First-principles data

crystal; space group; system; method; remark; result; observed
Pd2Ca4N; #139; neutral missing N atom, calculated in a cell of 35 atoms; DFT (r2SCAN); -; "average displacement of first-nearest-neighbor atoms away from the defect site 0.166 angstrom; largest displacement of a host atom 0.385 angstrom"; -
aluminum antimonide (AlSb); #8; (010) slab, film thickness 4.8 Å; hybrid DFT (HSE06); -; calculated energy band gap 0.0 eV; bulk AlSb (F-43m): band gap = 1.58 eV (indirect)
In3Rh2La2(100); #12; film thickness 4.7 Å; DFT (r2SCAN); -; surface energy 0.8 J/m²; -
rubidium hydrosulfide (RbHS); #160; (11-20) slab, film thickness 12.9 Å; DFT-PBEsol; doubtful: this method may have relaxed the cell to another structure than the given one; surface energy 0.2 J/m²; -
AlRuZr; #189; -; DFT-PBEsol; -; cell volume per atom 17 Å3/atom; -
rock-salt lead selenide; -; Na-for-Pb substitution, on 1 of 16 sublattice sites; r2SCAN+SOC; doubtful: it includes the strain energy of another functional's geometry; energy of substitution -0.7 eV; -
GaIrV6; #200; Li-for-Ga substitution, on 1 of 4 sublattice sites; hybrid DFT (HSE06); -; energy of substitution 2.7 eV; -
W2TaB4; #71; -; SevenNet-l3i5 (machine-learned potential); -; lowest ω_opt(Γ) (< 0 if imaginary) 87.67 cm^-1; -
AuHf4S8; #119; neutral missing S atom (4-fold site), pure-element reservoirs, 26-atom supercell; PET-OMat-S (machine-learned potential); -; E_form 1.4 eV; -
La6SbTe3S2; #12; -; PET-OMat-S (machine-learned potential); -; formation energy per atom -1.7 eV per atom; -
ZnPt4Mg3; #12; In-for-Zn substitution, on 1 of 4 sublattice sites; DFT (r2SCAN); -; "a-axis length 5.867 angstrom; b-axis lattice constant 5.864 angstrom; unit cell dimension c 7.709 angstrom; mean dopant-site bond length (CN = 12) 2.835 angstrom; relative change in volume per atom 1.630 %"; -
SnMgBaAs2(100); #36; film thickness 4.5 Å; hybrid DFT (HSE06); -; electron affinity (EA) 1.9 eV; -